First-principles data

compound	case	functional	²⁷Al quadrupolar coupling constant [MHz]	spin-up minus spin-down electron count in the atom's Voronoi cell [electrons]
alpha-Al$_2$O$_3$	oxygen interstitial neighboring an yttrium-on-aluminum substitution, charge +1, spin 1/2, about C1 symmetry, nucleus: Al with 6 O at 1.79 to 2.09 Å, 2.71 Å from the atom with the most spin	r²SCAN on HSE06 geometries	4.05	0.001
wurtzite AlN	tantalum-on-aluminum substitution, charge 0, spin 1, about C3v symmetry, nucleus: Al with 4 N at 1.89 to 1.97 Å, 4.62 Å from the atom with the most spin	r²SCAN on HSE06 geometries	5.60	0.004